Na(N2H4)2(BH4) (Cc); r²SCAN; low-frequency dielectric constant 4.7
BaGd2S4 (Pnma, #62), evaluated at temperature T = 600 K; r2SCAN+rVV10; lattice contribution to the thermal conductivity along a within one grain of size 100 nm 0.90 W/mK; lattice thermal conductivity along the b axis within a single 100 nm grain 1.9 W/mK; κL along c in a single 100 nm grain 1.1 W/mK
LaSiP3 (P2_1/c, #14), evaluated at temperature T = 300 K; r²SCAN; lattice thermal conductivity (kL) 4.2 W/mK; isotope-pure lattice thermal conductivity (LTC) 4.2 W/mK; κL at 100 nm grain size 2.5 W/mK; phonon thermal diffusivity 2.6 mm²/s; volumetric heat capacity at constant volume 1.61 MJ/(m³ K); anharmonic linewidth/frequency (heat-capacity-weighted, %) 1.0
Ba3Mo2O2(PO4)4 (P-1, #2); r2SCAN+U and HSE06; high-frequency relative permittivity 3.03; ionic part of the relative permittivity 7.84; optical index n 1.74; linear birefringence 0.045; below-bandgap Fresnel reflectance 0.073; high-frequency polarizability α∞ 37.8 Å³ per formula unit
In3Se4 (R-3m, #166), evaluated at temperature T = 300 K; r2SCAN+rVV10; wavenumber below which vibrational modes carry 50% of the heat current 46 cm⁻¹; wavenumber below which vibrational modes carry 90% of the heat current 127 cm⁻¹
InNbO3 (R-3); r2SCAN+SOC (remark: The undoped crystal's own electrons and holes change the coefficient by 10 μV/K or more up to 10¹⁸ per cm³ at 900 K, and the second set's often at heavier doping and lower temperature too. Those values hang on the gap, and on giving electrons and holes the same relaxation time. r2SCAN usually makes a gap too narrow. HSE06 gives these bands a gap of 1.53 eV); ratio of a-axis electrical conductivity to relaxation time at 600 K without doping 0.00038 ×10¹⁸ per Ω m s; ratio of a-axis electrical conductivity to relaxation time at 900 K without doping 0.021 ×10¹⁸ per Ω m s; σcc/τ at zero doping and T = 600 K 0.00026 ×10¹⁸ per Ω m s; σcc/τ at zero doping and T = 900 K 0.013 ×10¹⁸ per Ω m s
ZnAlAsS (R3m, #160); r²SCAN; highest polar LO phonon frequency 453 cm⁻¹
Sr2ZnWO6 (strontium zinc tungstate) (I4/m, #87), free carriers (electrons); r2SCAN+SOC; thermopower S with 1e+18 carriers/cm³ at 900 K -831 μV/K; thermopower S with 1e+19 carriers/cm³ at 900 K -633 μV/K; thermopower S with 1e+20 carriers/cm³ at 900 K -435 μV/K; thermopower S with 1e+21 carriers/cm³ at 900 K -238 μV/K
BaAlGeF (P4/nmm, #129); r2SCAN+SOC (remark: The undoped crystal's own electrons and holes change the coefficient by 10 μV/K or more up to 10²⁰ per cm³ at 300 K, up to 10²¹ at 600 K and up to 10²¹ at 900 K, and the second set's often at heavier doping and lower temperature too. Those values hang on the overlap, and on giving electrons and holes the same relaxation time. r2SCAN can close a real gap. HSE06 gives these bands no gap); undoped conductivity σ divided by scattering time τ at 300 K 39 ×10¹⁸ per Ω m s; undoped conductivity σ divided by scattering time τ at 600 K 43 ×10¹⁸ per Ω m s; undoped conductivity σ divided by scattering time τ at 900 K 48 ×10¹⁸ per Ω m s
CaIn2F8 (C2/m, #12), free carriers (electrons); HSE06+SOC; maximum PF/τ at 300 K 3.2 ×10¹⁰ W/(m K² s); maximum PF/τ at 600 K 8.8 ×10¹⁰ W/(m K² s); maximum PF/τ at 900 K 16 ×10¹⁰ W/(m K² s)
BaFeF4 (Cmc21); r2SCAN+U; computed Eg of the non-polar reference phase 3.32 eV
AlSbSe4 (C2/m, #12), evaluated at temperature T = 300 K; r2SCAN+rVV10; median velocity of phonons carrying heat along the best-conducting direction 2.1 km s⁻¹; median lifetime of phonons carrying heat along the best-conducting direction 10 ps